ZrGe (Pnma); DFT (r2SCAN); heat of formation: -0.9 eV/atom
IrP3O9 (P-1); derived from a search for surface states (r2SCAN) (remark: may differ on a face or cut of like energy); surface band gap as a percentage of the bulk gap at the semi-local level: 43 %
Pd16B3 (C2/c), Cl_i defect; DFT (r2SCAN); binding energy of an extra chlorine atom to the host lattice: -2.63 eV; partial atomic volume of a single added Cl atom: 24.6 Å3; change in total magnetization of the cell upon insertion of one Cl atom: 0.00 μ_B
BiAs (R3m); r2SCAN+D4; magnetization M: 0.0 Bohr magnetons per atom
Ag2S3 (Fdd2); r2SCAN+rVV10; calculated density: 4.64 g/cm³; decomposition energy (negative if stable): 113 meV per atom; cohesive energy E_c: 3.10 eV/atom
V3Mn2Ru(103) slab (P4/mmm); DFT (r2SCAN); r2SCAN molecular adsorption energy of H2O: -0.79 eV
MoRu7 (P-6m2); DFT (r2SCAN); calculated density: 12.15 g/cm³; decomposition energy (negative if stable): -11 meV per atom; cohesive energy E_c: 6.25 eV/atom; Fermi-level density of states: 0.75 per eV per atom
In36OsTe18Se17 (P3m1); r2SCAN+rVV10; K_0: 31 GPa
TiGe (Pnma); DFT (PBEsol); calculated density: 6.41 g/cm³; decomposition energy (negative if stable): 31 meV per atom; Fermi-level density of states: 0.23 per eV per atom [expt.: TiGe (orthorhombic, Pmm2): density = 5.86 g/cm³]
Nd2CuO4-type La2PdO4; DFT (r2SCAN); shear modulus: 58 GPa; Young's modulus: 154 GPa
Ga2Ge2O7 (C2/c); DFT (r2SCAN); calculated density: 4.96 g/cm³; decomposition energy (negative if stable): 44 meV per atom; cohesive energy E_c: 4.89 eV/atom
In3GaO6 (Ia-3), Cu_i defect; the study of a defect (r2SCAN, against HSE06's band edges); defect formation enthalpy at mid-gap E_F under the growth conditions most favourable to the defect: 1.13 eV; interstitial E_f at E_F = E_g/2 (elemental chemical potential): 1.13 eV
Na3BN2(110) slab (P21/c); r2SCAN+rVV10; surface energy per unit area: 0.7 J m⁻²
Ge3N4 (P31c), Cr_Ge defect; r2SCAN, against HSE06's band edges; defect donor level below the conduction band edge: 2.79 eV; acceptor level above the VBM: 3.15 eV; deepest defect energy level (above the VBM or below the CBM, whichever is closer): 1.00 eV
Sb7O6F9 (Aem2); DFT (r2SCAN); cell volume per atom: 17 A^3/atom
Hf3AuC2 (P63/mmc); DFT (r2SCAN); magnetization M: 0.0 Bohr magnetons per atom
Zn2Sn2Sb3P (C2), N_i defect; r2SCAN+rVV10; binding energy of an extra nitrogen atom to the host lattice: -1.74 eV; partial atomic volume of a single added N atom: 12.3 Å3; change in total magnetization of the cell upon insertion of one N atom: 1 μ_B
MgSiO3 ilmenite; DFT (r2SCAN); magnetization M: 0.0 Bohr magnetons per atom
Sr3MgSe4 (P4/mmm); r2SCAN+rVV10; cell volume per atom: 28 A^3/atom
Cs2AgVS4 (Fddd); hybrid DFT (HSE06); theoretical bandgap: 2.4 eV
MnCo6Al5 (P-3m1); DFT (r2SCAN); shear modulus: 112 GPa; Young's modulus: 280 GPa
BeAl2SiN4 (I-42m); DFT (r2SCAN); cell volume per atom: 9 A^3/atom
In3Se2S2 (C2/m), neutral V_S defect; DFT (r2SCAN); net moment change per monovacancy (ΔM_vac): 0.00 μ_B
Hf4Al3 (P6/mmm); DFT (r2SCAN); cell volume per atom: 19 A^3/atom